amorphous InGaZnO4, Ga atom (neighbours O at 1.84, 1.87 and 1.89 Å; H at 1.60 Å; nearest metal Zn at 2.72 Å; 1.6 Å from the defect) at interstitial H (charge -1; as H on metal; nearest metals Ga at 1.6 Å, Zn at 1.8 Å, Zn at 2.9 Å, Ga at 3.1 Å and Zn at 3.5 Å)
functional: LAK on r²SCAN geometries
remark: such values missed their lab check; a learned potential made the glass; usually not the lowest form at this charge; includes a lasting rearrangement of the glass
C_Q(⁷¹Ga): 13.3 MHz
electric-field-gradient (EFG) asymmetry η: 0.69